Computed values

When the (11-20) surface of HfVN2 in P-6m2 (5.3 Å film) is calculated with DFT (LDA), the work function is 2.97 eV.

When the (001) facet of Pt2Mo-type VNi2 (15.0 Å film) is calculated with DFT-PBEsol, the work function is 5.00 eV.

We ran PBE+D3(BJ) on a 2D form of HfZrVSe6 in P3m1, #156 (1 layer) (remark: doubtful) and found that its work function is 5.52 eV.

We ran PBE+D3(BJ) on a sheet of TiSn2Se6 in C2/m (2 layers) and found that its work function is 5.65 eV.